Simulation summary

Y2Co14B [P42/mnm]
functional: r2SCAN
Bader volume averaged over Y sites: 14.6 Å3
Bader volume averaged over Co sites: 12.4 Å3
Bader volume averaged over B sites: 8.5 Å3

CsAgIrF6 [No. 5]
functional: r2SCAN
Bader volume averaged over Cs sites: 37.9 Å3
Bader volume averaged over Ag sites: 21.9 Å3
Bader volume averaged over Ir sites: 12.4 Å3
Bader volume averaged over F sites: 16.0 Å3

Ba2Sn3Sb [No. 69]
functional: r2SCAN
Bader volume averaged over Ba sites: 30.9 Å3
Bader volume averaged over Sn sites: 39.0 Å3
Bader volume averaged over Sb sites: 41.8 Å3

Y4Cu2Ga5 [P2/m]
functional: r2SCAN
Bader volume averaged over Y sites: 16.3 Å3
Bader volume averaged over Cu sites: 19.6 Å3
Bader volume averaged over Ga sites: 24.5 Å3

Ca2AgIn3 [Pmm2]
functional: r2SCAN
Bader volume averaged over Ca sites: 15.2 Å3
Bader volume averaged over Ag sites: 28.5 Å3
Bader volume averaged over In sites: 32.0 Å3

C11H16Cl2N2OPd [C2]
functional: r²SCAN+rVV10
Bader volume averaged over N sites: 11.1 Å3
Bader volume averaged over H sites: 6.2 Å3
Bader volume averaged over Pd sites: 19.7 Å3
Bader volume averaged over C sites: 9.0 Å3
Bader volume averaged over O sites: 13.5 Å3
Bader volume averaged over Cl sites: 31.9 Å3

Ba3AlSn2 [Pnma]
functional: r2SCAN
Bader volume averaged over Ba sites: 33.9 Å3
Bader volume averaged over Al sites: 27.7 Å3
Bader volume averaged over Sn sites: 53.8 Å3

C4H8MgN2O8S [No. 2]
functional: r²SCAN+rVV10
Bader volume averaged over N sites: 15.9 Å3
Bader volume averaged over H sites: 1.8 Å3
Bader volume averaged over Mg sites: 4.6 Å3
Bader volume averaged over C sites: 6.5 Å3
Bader volume averaged over O sites: 17.2 Å3
Bader volume averaged over S sites: 19.7 Å3

Na3LiPb3O8 [R-3m]
functional: r2SCAN
Bader volume averaged over Na sites: 8.5 Å3
Bader volume averaged over Li sites: 3.2 Å3
Bader volume averaged over Pb sites: 14.1 Å3
Bader volume averaged over O sites: 16.3 Å3

Sc6CrRu5 [No. 65]
functional: r2SCAN
Bader volume averaged over Sc sites: 10.3 Å3
Bader volume averaged over Cr sites: 18.0 Å3
Bader volume averaged over Ru sites: 24.0 Å3

Na2CoMn2S6 [C2/m]
functional: r2SCAN
Bader volume averaged over Na sites: 9.4 Å3
Bader volume averaged over Co sites: 9.1 Å3
Bader volume averaged over Mn sites: 9.5 Å3
Bader volume averaged over S sites: 26.2 Å3

Co2(OH)3Cl [No. 12]
functional: r²SCAN+U
Bader volume averaged over Co sites: 9.9 Å3
Bader volume averaged over O sites: 14.4 Å3
Bader volume averaged over H sites: 2.5 Å3
Bader volume averaged over Cl sites: 27.0 Å3

NASICON-type RbSn2(PO4)3
functional: r2SCAN
Bader volume averaged over Rb sites: 24.4 Å3
Bader volume averaged over Sn sites: 9.5 Å3
Bader volume averaged over P sites: 2.7 Å3
Bader volume averaged over O sites: 15.8 Å3

Pd6Al2P [P-62m]
functional: r2SCAN
Bader volume averaged over Pd sites: 17.4 Å3
Bader volume averaged over Al sites: 6.5 Å3
Bader volume averaged over P sites: 12.0 Å3

TlGeBrF6 [P1]
functional: r2SCAN
Bader volume averaged over Tl sites: 17.4 Å3
Bader volume averaged over Ge sites: 5.5 Å3
Bader volume averaged over Br sites: 30.6 Å3
Bader volume averaged over F sites: 14.1 Å3

C12H9ClFNO3 [No. 2]
functional: r²SCAN+rVV10
Bader volume averaged over C sites: 8.3 Å3
Bader volume averaged over H sites: 5.6 Å3
Bader volume averaged over O sites: 17.6 Å3
Bader volume averaged over N sites: 10.9 Å3
Bader volume averaged over Cl sites: 28.2 Å3
Bader volume averaged over F sites: 14.6 Å3

AgBS2 [No. 161]
functional: r2SCAN
Bader volume averaged over Ag sites: 24.7 Å3
Bader volume averaged over B sites: 4.2 Å3
Bader volume averaged over S sites: 28.0 Å3

CsAu3S2 [No. 164]
functional: r²SCAN+rVV10
Bader volume averaged over Cs sites: 36.5 Å3
Bader volume averaged over Au sites: 27.5 Å3
Bader volume averaged over S sites: 23.9 Å3

Pd3VS4 [No. 215]
functional: r2SCAN
Bader volume averaged over Pd sites: 21.2 Å3
Bader volume averaged over V sites: 9.2 Å3
Bader volume averaged over S sites: 26.6 Å3

Y3Sc4Ir4 [Immm]
functional: r2SCAN
Bader volume averaged over Y sites: 15.8 Å3
Bader volume averaged over Sc sites: 12.0 Å3
Bader volume averaged over Ir sites: 34.9 Å3

Sr3Cu2Al7 [R-3m]
functional: r2SCAN
Bader volume averaged over Sr sites: 19.1 Å3
Bader volume averaged over Cu sites: 22.6 Å3
Bader volume averaged over Al sites: 20.9 Å3

ScZrS3 [No. 188]
functional: r2SCAN
Bader volume averaged over Sc sites: 10.2 Å3
Bader volume averaged over Zr sites: 13.1 Å3
Bader volume averaged over S sites: 28.8 Å3

SrFeRhP2 [No. 119]
functional: r2SCAN
Bader volume averaged over Sr sites: 18.6 Å3
Bader volume averaged over Fe sites: 11.9 Å3
Bader volume averaged over Rh sites: 17.7 Å3
Bader volume averaged over P sites: 21.2 Å3

Eu3Pd4As4 [Pmmm]
functional: r2SCAN
Bader volume averaged over Eu sites: 19.3 Å3
Bader volume averaged over Pd sites: 20.7 Å3
Bader volume averaged over As sites: 22.0 Å3